{"compound": "AuCoIn", "space_group": "No. 194", "method": "RPBE", "near-Fermi-level density of states (DOS, window half-width ≈ 0.2 eV) [states/eV per atom]": 0.961, "electron spin polarization in an energy window around EF [%]": -52.60, "largest local spin magnetic moment μ_spin [μB]": 0.836}